Simulation summary

[TPSS] tetragonal ordered Ge0.75Sn0.25 [P-4m2], uniaxial strain ε = +1.2% along [110]: V/N = 26.8 Å3/atom